DFT results

α-cristobalite SiO2(101) surface with a single-silanol density of 4.9 nm⁻², reaction O-AlMeCl* + O3 → O-AlCl(CH2-OOOH)* (oxidant's insertion; following O-H* + AlMe2Cl → O-AlMeCl* + CH4; the grafted Al is bonded to one O and one OH of the surface), 1.63 nm² cell | rev-vdW-DF2//r2SCAN+rVV10 (remark: not checked against measurements) | precursor-state adsorption energy before reaction (negative = bound): -0.34 eV | E(product) − E(separated reactants): -1.91 eV | E(product, best site found) − E(separated reactants): -2.10 eV
adsorbate-free GaAs(110), etch step *GaF + F2(g) → *GaF-F + F (on 1 As), where F is shared with Ga (F2 splitting its F-F bond; once the site has reacted with 1 F2), 1.35 nm² cell | rev-vdW-DF2//r2SCAN+rVV10 (remark: not checked against measurements) | adsorption energy of the pre-reaction complex (negative if exothermic): -0.13 eV | energy change on forming the product from the separated reactants: -5.25 eV
Ge(111), with one H on each top Ge atom, etch step (*Ge)GeCl3 + Cl(g) → *Ge• + GeCl4(g) (Cl• breaking the last Ge-Ge back bond; once the site has reacted with 2 HCl), 1.25 nm² cell | rev-vdW-DF2//r2SCAN+rVV10 (remark: not checked against measurements; without the halogen atom's spin-orbit coupling) | adsorption energy of the unreacted molecule (negative = exothermic): -0.45 eV
Si(111) surface with each topmost Si atom bonded to one H atom, etch step (*Si)SiI3 + HF(g) → *SiH + SiI3F(g) (HF breaking the last Si-Si back bond), 1.15 nm² cell | RPBE//r2SCAN+rVV10 (remark: not checked against measurements) | adsorption energy of the pre-reaction complex (negative if exothermic): -0.05 eV | E(separated products) − E(separated reactants): -1.58 eV | E(adsorbed products) − E(separated reactants): -1.39 eV | desorption energy of the gas-phase product: -0.18 eV
β-phase Si3N4 (0001) surface functionalized with NH2 at 6.0 groups/nm² and NH at 6.0 groups/nm², etch step (*N)2(*NH)SiCl + HF(g) → (*N)2SiClF···*NH2 (HF adding across the Si-N back bond (to *NH)), 1.50 nm² cell | HSE06-D3(BJ)//r2SCAN+rVV10 (remark: not checked against measurements) | adsorption energy of the pre-reaction complex (negative if exothermic): -0.75 eV